Simulation summary

crystal	space group	case	method	bond distance r_Ga–Sb (bond with the largest elongation, shear strain 0%) [Å]	bond distance r_Ga–Sb (bond with the largest elongation, shear strain 1.4%) [Å]	bond distance r_Ga–Sb (bond with the largest elongation, shear strain 3.5%) [Å]	bond distance r_Ga–Sb (bond with the largest elongation, shear strain 7%) [Å]	bond distance r_Ga–Sb (bond with the largest elongation, shear strain 10.5%) [Å]	bond distance r_Ga–Sb (bond with the largest elongation, shear strain 14%) [Å]
GaSb	F-43m	in shear on (110) along [001], other stresses relaxed	DFT-r2SCAN	2.657	2.665	2.678	2.702	2.729	2.756